Within MGGAC, the Ge_Nb defect in palmierite-type Ba3Nb2O8 [R-3m] (1 in 4) is found to have a net spin moment of the cell of 1.02 μB and a largest spin moment on one atom of 0.329 μB.

Within hybrid DFT (HSE06), the Cd_Mg defect in cubic MgRhPdZn [F-43m] (1 in 8) is found to have a density of states within about 0.4 eV of the Fermi level of 0.206 states/eV per atom.